We ran r2SCAN on matlockite-type BaFI (space group No. 129) (-2.25% uniaxial strain along [110], other dimensions held) (remark: without LO-TO splitting) and found that its highest-frequency Γ mode without LO–TO splitting is 253 cm⁻¹.